Simulation summary

MnP-type PdGe [Pnma] by WC => DOS near EF (about ±0.4 eV) 0.281 states/eV per atom
Ti3WC4 [R-3m, rhombohedral], neutral carbon self-interstitial, 32-atom cell, from the pure elements by PBE => formation energy 4.60 eV
ferroelectric LiTaO3 [R3c], (11-20) surface, 10.3 Å film by RPBE => CBM depth below vacuum 3.25 eV
PbSnO2Cl2 [Pc], sheet, 1 layer by rev-vdW-DF2 => calculated band gap Eg 2.10 eV
ZrHf3S4Se4 [Pm, monoclinic], 2D sheet, 1 layer by rSCAN => CBM depth below vacuum 5.22 eV
IrAl [P3m1], neutral Ir vacancy (site 2 of 4), under -3% of biaxial strain in the (0001) plane, 32-atom cell, Al-rich by PBE => formation energy 0.36 eV
ZrMgO3(11-20) surface [R3c, rhombohedral], 10.7 Å film by rigid-ion Morse (force field) => E_surf 2.22 J m-2
Ca3Au3PSb2 [P-6] by PBEsol => theoretical density 8.296 g/cm3, mean NN distance 2.771 angstrom, a 7.289 angstrom, length of lattice vector c 4.288 angstrom, mean nearest-neighbour (NN) distance of gold for a coordination number of 4 2.804 angstrom
Mo3WSe2Te6 [P3m1, trigonal], antimony substituting for tungsten, 1 in 4 by PET-OMat-S (machine-learned potential) (remark: doubtful: it includes the strain energy of another functional's geometry) => energy of substitution 2.77 eV
Al3Mg6BS12 [Pm, monoclinic] by PBE => V/N 20.3 Å^3/atom
ordered Sn0.125Si0.875C [Cm, monoclinic], indium substituting for silicon (site 5 of 7), 1 in 14 by r2SCAN => calculated width of the largest electronic gap close to EF 2.128 eV, calculated highest occupied to lowest unoccupied eigenvalue gap 0.000 eV
beta-GaS, 2D sheet, 2 layers by HSE06@PBE => calculated Eg (direct) 3.045 eV; vs experimental value: bulk GaS (hexagonal, P63/mmc): smallest direct gap 3.05 eV
V2W2S5Te3 [Cm, monoclinic] by r²SCAN+rVV10 => DOS near EF (about ±0.4 eV) 0.419 states/eV per atom
delta-TiH2 [Fm-3m], W substituting for Ti, 1 in 16 by r2SCAN => a 4.407 angstrom, mean distance between the dopant and its 8 nearest neighbours 1.876 angstrom, per-atom volume change ΔV/V0 -0.165 %
ordered Ga0.5Al0.5N(11-20) surface [P3m1, trigonal], 6.3 Å film by PBE => CBM depth below vacuum 3.53 eV
In2Ga2Se3Te [P1], neutral Se-on-Te antisite, under +1% of biaxial strain in the (100) plane (on the ordered crystal's own axes), 32-atom cell, from the pure elements by PET-OMat-S+D3(BJ) (machine-learned potential) => formation energy -0.43 eV